Calculated properties

MoS2 (P63mc) was studied in rev-vdW-DF2, where its density of electronic states g(E) within roughly 0.2 eV on either side of the Fermi level equals 0.394 states/eV per atom.

Within HSE06+D3(BJ), In3Te4 (R-3m, no. 166) ([11-20]–[0001] shear strain: +4.5%) is found to have a density of electronic states g(E) within roughly 0.2 eV on either side of the Fermi level of 0.186 states/eV per atom, an E_strained − E_unstrained of 3.670 meV/atom and a stress in shear of 0.875 GPa.

W (Pm-3n) (+1% uniaxial strain along [111]) was studied in PBEsol (remark: doubtful: the average over energy may be far from the value at the Fermi level itself, and can even change the other way), where its density of electronic states g(E) within roughly 0.2 eV on either side of the Fermi level equals 0.363 states/eV per atom.

Sr2TaO4 (I4/mmm) was studied in WC, where its density of electronic states g(E) within roughly 0.2 eV on either side of the Fermi level equals 0.369 states/eV per atom.

Sr2Co3Sb4 (P-4m2, no. 115) was studied in r2SCAN, where its density of electronic states g(E) within roughly 0.2 eV on either side of the Fermi level equals 0.544 states/eV per atom, its spin polarisation near the Fermi level equals -20.30 % and its highest spin magnetic moment among all atomic sites equals 1.057 μB.

Within PBEsol, Na6CdSn2 (C2/m, no. 12) is found to have a density of electronic states g(E) within roughly 0.2 eV on either side of the Fermi level of 0.148 states/eV per atom.

Within r2SCAN+SOC, Cu3AuSn6 (R-3m, no. 166) (-3% [0001] uniaxial strain) is found to have a density of electronic states g(E) within roughly 0.2 eV on either side of the Fermi level of 0.371 states/eV per atom, an E_strained − E_unstrained of 5.007 meV/atom and a uniaxial stress (tension positive) of -2.464 GPa.

Within PBEsol, Ta4InGa (C2/m, no. 12) ((001) plane strained biaxially by -1%) is found to have a density of electronic states g(E) within roughly 0.2 eV on either side of the Fermi level of 0.810 states/eV per atom, an E_strained − E_unstrained of 2.673 meV/atom and an average in-plane stress (σxx + σyy)/2 (tensile > 0) of -2.320 GPa.

Ti2CoVSi2 (R3m, no. 160) was studied in vdW-DF-cx, where its density of electronic states g(E) within roughly 0.2 eV on either side of the Fermi level equals 0.594 states/eV per atom, its spin polarisation near the Fermi level equals -4.04 % and its highest spin magnetic moment among all atomic sites equals 1.172 μB.

Fe3CoPt2 (P2/m, no. 10) ((010) plane strained biaxially by -3.6%, remaining dimensions unchanged) was studied in TM, where its density of electronic states g(E) within roughly 0.2 eV on either side of the Fermi level equals 0.506 states/eV per atom, its spin polarisation near the Fermi level equals -34.78 % and its highest spin magnetic moment among all atomic sites equals 2.777 μB.

TiNbNi2Zn2 (P-3m1) was studied in LDA (VWN), where its density of electronic states g(E) within roughly 0.2 eV on either side of the Fermi level equals 0.478 states/eV per atom.

Within WC, CrCuAl (I4mm) (remark: not the ground state; doubtful) is found to have a density of electronic states g(E) within roughly 0.2 eV on either side of the Fermi level of 0.773 states/eV per atom and a Fermi velocity averaged over the Fermi surface of 2.572 10⁵ m/s.

Y2Ga2Ge2N (I4/mmm, no. 139) was studied in MS2, where its density of electronic states g(E) within roughly 0.2 eV on either side of the Fermi level equals 0.368 states/eV per atom.

NbN (Fm-3m) (on the lattice of HfN) was studied in PBEsol (remark: doubtful), where its density of electronic states g(E) within roughly 0.2 eV on either side of the Fermi level equals 0.491 states/eV per atom.

Within vdW-DF, MnNiZn2 (I4/mmm) (at 3 GPa) is found to have a density of electronic states g(E) within roughly 0.2 eV on either side of the Fermi level of 0.467 states/eV per atom, a Fermi velocity averaged over the Fermi surface of 4.554 10⁵ m/s, a spin polarisation near the Fermi level of -38.27 % and a highest spin magnetic moment among all atomic sites of 3.355 μB.

RuPtNiAl (F-43m) was studied in r2SCAN (remark: doubtful: the average over energy may be far from the value at the Fermi level itself, and can even change the other way), where its density of electronic states g(E) within roughly 0.2 eV on either side of the Fermi level equals 1.427 states/eV per atom.

NiCu3Ru5 (Imm2) (+1% biaxial strain in the (001) plane) was studied in PBEsol, where its density of electronic states g(E) within roughly 0.2 eV on either side of the Fermi level equals 0.960 states/eV per atom, its E_strained − E_unstrained equals 3.419 meV/atom and its average in-plane stress (σxx + σyy)/2 (tensile > 0) equals 4.445 GPa.

Within LDA, Co3Pd5 (P4/mmm, no. 123) is found to have a density of electronic states g(E) within roughly 0.2 eV on either side of the Fermi level of 1.033 states/eV per atom, a spin polarisation near the Fermi level of -68.09 % and a highest spin magnetic moment among all atomic sites of 1.995 μB.

MgZrPd2 (Fm-3m, no. 225) was studied in WC, where its density of electronic states g(E) within roughly 0.2 eV on either side of the Fermi level equals 0.648 states/eV per atom and its Fermi velocity averaged over the Fermi surface equals 5.117 10⁵ m/s.

CuMoSe3Te (Pm, no. 6) was studied in SOGGA, where its density of electronic states g(E) within roughly 0.2 eV on either side of the Fermi level equals 0.615 states/eV per atom.

InTe2 (Cmcm, no. 63) was studied in LDA (remark: doubtful), where its density of electronic states g(E) within roughly 0.2 eV on either side of the Fermi level equals 0.456 states/eV per atom.

SrLaPt2P2 (P-3m1, no. 164) ((0001) plane strained biaxially by +2%, remaining dimensions unchanged) was studied in MS-PBEl, where its density of electronic states g(E) within roughly 0.2 eV on either side of the Fermi level equals 0.210 states/eV per atom, its E_strained − E_unstrained equals 15.11 meV/atom and its average in-plane stress (σxx + σyy)/2 (tensile > 0) equals 5.447 GPa.

Within r2SCAN+SOC, Sr4Rh2Au2CN (I4/mmm, no. 139) is found to have a density of electronic states g(E) within roughly 0.2 eV on either side of the Fermi level of 0.291 states/eV per atom.

CeRu2As2 (I4/mmm, no. 139) ((001) plane strained biaxially by +1%) was studied in r2SCAN, where its density of electronic states g(E) within roughly 0.2 eV on either side of the Fermi level equals 1.555 states/eV per atom, its spin polarisation near the Fermi level equals 65.03 % and its highest spin magnetic moment among all atomic sites equals 0.567 μB.